Computed values

RuCo$_{3}$Ta$_{2}$ (#166) was studied in OFR2 (remark: doubtful: it includes the strain energy of another functional's geometry), where its formation energy referenced to the Fd-3m phases of TaCo$_{2}$ and TaRu$_{2}$ equals -3.654 meV per atom.